## In2Ga3P3S3 (Pmm2), at 300 K
r2SCAN results
median speed of heat-carrying phonons along the highest-κ direction: 1.8 km/s
τ_median of heat carriers along the axis of largest κ: 20 ps

## Ca2NiTe4O10Cl2 (P-1), at 300 K
r2SCAN+U results
median speed of heat-carrying phonons along the lowest-κ direction: 1.3 km/s
median lifetime of heat-carrying phonons along the direction of lowest thermal conductivity: 5.0 ps

## GeTe (germanium telluride) (Pnma, No. 62), T/K = 300
r2SCAN+rVV10 results
median speed of heat-carrying phonons along the highest-κ direction: 1.4 km/s
τ_median of heat carriers along the axis of largest κ: 13 ps

## CaSc2Se4 (P2/m, No. 10), T/K = 300
r2SCAN+rVV10 results
median speed of heat-carrying phonons along the lowest-κ direction: 1.4 km/s
median lifetime of heat-carrying phonons along the direction of lowest thermal conductivity: 13 ps

## AmOBr (americium oxybromide) (P4/nmm, No. 129), T/K = 600
r2SCAN+rVV10 results
median speed of heat-carrying phonons along the highest-κ direction: 1.6 km/s
τ_median of heat carriers along the axis of largest κ: 4.9 ps

## Cs2Al2Sb2O7 (P-3m1, No. 164), T/K = 300
r2SCAN results
median speed of heat-carrying phonons along the lowest-κ direction: 1.3 km/s
median lifetime of heat-carrying phonons along the direction of lowest thermal conductivity: 8.8 ps

## CrSiTe3 (R-3), at 300 K
r2SCAN+rVV10 results
median speed of heat-carrying phonons along the highest-κ direction: 1.8 km/s
τ_median of heat carriers along the axis of largest κ: 43 ps

## As2O5 (arsenic pentoxide) (P41212, No. 92), T/K = 300
r2SCAN results
median speed of heat-carrying phonons along the highest-κ direction: 2.7 km/s
τ_median of heat carriers along the axis of largest κ: 5.6 ps

## Pt2AlCrO8 (Immm), at 600 K
r2SCAN results
median speed of heat-carrying phonons along the highest-κ direction: 3.3 km/s
τ_median of heat carriers along the axis of largest κ: 8.6 ps

## InGaSeS (P-3m1, No. 164), T/K = 300
r2SCAN+rVV10 results
median speed of heat-carrying phonons along the highest-κ direction: 1.6 km/s
τ_median of heat carriers along the axis of largest κ: 35 ps

## SrGa2Se4 (strontium selenogallate) (Cccm, No. 66), T/K = 300
r2SCAN+rVV10 results
median speed of heat-carrying phonons along the highest-κ direction: 1.5 km/s
τ_median of heat carriers along the axis of largest κ: 12 ps

## BiSeI (bismuth selenoiodide) (Pnma, No. 62), T/K = 300
r2SCAN+rVV10 results
median speed of heat-carrying phonons along the lowest-κ direction: 0.69 km/s
median lifetime of heat-carrying phonons along the direction of lowest thermal conductivity: 15 ps

## SbTeI (antimony telluroiodide) (C2/m, No. 12), T/K = 300
r2SCAN+rVV10 results
median speed of heat-carrying phonons along the lowest-κ direction: 0.81 km/s
median lifetime of heat-carrying phonons along the direction of lowest thermal conductivity: 15 ps

## CsHoSiS4 (P212121, No. 19), T/K = 600
r2SCAN+rVV10 results
median speed of heat-carrying phonons along the lowest-κ direction: 1.1 km/s
median lifetime of heat-carrying phonons along the direction of lowest thermal conductivity: 6.4 ps

## Ca3BN3 (P4/mmm, No. 123), T/K = 300
r2SCAN results
median speed of heat-carrying phonons along the lowest-κ direction: 2.6 km/s
median lifetime of heat-carrying phonons along the direction of lowest thermal conductivity: 6.6 ps

## ε-indium monoselenide, T/K = 300
r2SCAN+rVV10 results
median speed of heat-carrying phonons along the highest-κ direction: 1.3 km/s
τ_median of heat carriers along the axis of largest κ: 43 ps

## AgGa5Se4S4 (P-42m, No. 111), T/K = 300
r2SCAN results
median speed of heat-carrying phonons along the lowest-κ direction: 1.3 km/s
median lifetime of heat-carrying phonons along the direction of lowest thermal conductivity: 67 ps

## V2Se9 (C2/c, No. 15), T/K = 300
r2SCAN+rVV10 results
median speed of heat-carrying phonons along the lowest-κ direction: 1.0 km/s
median lifetime of heat-carrying phonons along the direction of lowest thermal conductivity: 19 ps

## Rb2MnO3 (Cmcm), at 300 K
r2SCAN+U results
median speed of heat-carrying phonons along the highest-κ direction: 3.6 km/s
τ_median of heat carriers along the axis of largest κ: 0.72 ps

## VO2F (Pnma), at 300 K
r2SCAN+rVV10 results
median speed of heat-carrying phonons along the lowest-κ direction: 1.7 km/s
median lifetime of heat-carrying phonons along the direction of lowest thermal conductivity: 6.0 ps

## Ga5P3Te3 (Pmm2), at 300 K
r2SCAN+rVV10 results
median speed of heat-carrying phonons along the lowest-κ direction: 1.5 km/s
median lifetime of heat-carrying phonons along the direction of lowest thermal conductivity: 41 ps

## Zn2WO4 (C2/c, No. 15), T/K = 300
r2SCAN+U results
median speed of heat-carrying phonons along the lowest-κ direction: 1.7 km/s
median lifetime of heat-carrying phonons along the direction of lowest thermal conductivity: 4.4 ps

## CuVO4 (Imma, No. 74), T/K = 300
r2SCAN+rVV10 results
median speed of heat-carrying phonons along the highest-κ direction: 3.9 km/s
τ_median of heat carriers along the axis of largest κ: 3.1 ps

## 1T-titanium ditelluride (P-3m1, No. 164), T/K = 300
r2SCAN+rVV10 results
median speed of heat-carrying phonons along the highest-κ direction: 1.7 km/s
τ_median of heat carriers along the axis of largest κ: 18 ps